Q: What does r2SCAN+rVV10//rev-vdW-DF2 give for MoI2 adsorbed on Mo(110) precovered with 10.7 N per nm² (1.12 nm² cell) (remark: the same calculation in rev-vdW-DF2 missed its lab check on clean surfaces; the surface itself rearranges; a bond is so stretched that an adsorbate may be little more than its pieces; an adsorbed state may be short-lived; the layer has a lower arrangement that the search missed)?
A: The change in adsorption energy relative to the clean surface (positive = weaker binding) is 0.88 eV.